Computed values

HSE06 run on an Al vacancy near the interface of Al2O3 on Al0.25Ga0.75N(0001), 6.0 Å into the Al0.25Ga0.75N from interface 1, the Ga face, (0001), of Al0.25Ga0.75N against Al2O3, at a site bonded to 4 N (remark: one site in one model; a metastable level; the defect moves or rebonds away from this site; this method missed its lab check; includes rebonding) finished: vertical trap level above EV of Al0.25Ga0.75N, charge state +3 → +2 = 2.21 eV, reorganisation energy released in charge state +2 after vertical charge transition from +3 = 1.08 eV, vertical trap level above EV of Al0.25Ga0.75N, charge state +2 → +3 = 0.08 eV, reorganisation energy released in charge state +3 after vertical charge transition from +2 = 1.04 eV, configuration coordinate displacement ΔQ for the +3/+2 transition = 4.1 amu^½ Å
HSE06 run on V_Ga near the interface of SiO2 on the polar faces of Al0.25Ga0.75N, at 3.2 Å into Al0.25Ga0.75N off interface 1, the Al0.25Ga0.75N (0001) metal-polar face bordering SiO2, with bonds to 4 N (remark: one site in one model; this method missed its lab check; includes rebonding) finished: vertical trap level above EV of Al0.25Ga0.75N, charge state -1 → -2 = 2.82 eV, reorganisation energy released in charge state -2 after vertical charge transition from -1 = 0.79 eV, vertical trap level above EV of Al0.25Ga0.75N, charge state -2 → -1 = 1.46 eV, reorganisation energy released in charge state -1 after vertical charge transition from -2 = 0.57 eV, configuration coordinate displacement ΔQ for the -1/-2 transition = 5.2 amu^½ Å